First-principles data

## MgCuSn (F-43m)
phonons alone in r²SCAN, at 300 K results
electron mean free path λ at 300 K (r2SCAN): 19.1 nm

## AlB2 (P6/mmm, no. 191)
r2SCAN results
net spin moment: 0.0 μB per atom